First-principles data

Compound & Functional & Remark & SD over sites of the vacancy-filling reaction energy per H atom, H2 gas as source, charge 0 before and 0 after filling, EF = E_CBM [eV] & SD over sites of the vacancy-filling reaction energy per H atom, H2 gas as source, charge +2 before and 0 after filling, EF = E_CBM [eV] \\
\hline
two H trapped at one O vacancy in amorphous In2O3 & hybrid DFT (HSE06) & a learned potential made the glass; not checked against measurements & 0.18 & 0.24 \\
an O vacancy holding two H in amorphous InGaZnO4 (cooled at 270 K/ps) & DFT (r2SCAN) & a learned potential made the glass; not checked against measurements & 0.21 & 0.41 \\
V_O filled by two H in amorphous In-Ga-Zn-O, In:Ga:Zn = 3:1:2 & HISS & a learned potential made the glass; not checked against measurements & 0.32 & 0.28 \\